Mn₆V₃NbTa₂ in Cmmm, #65 / MACE-MPA-0 (machine-learned potential) / B_0 241 GPa
GaIn₂P₃ in I4̄m2, #119, at 2 GPa / r2SCAN / relative volume variation -2.552 %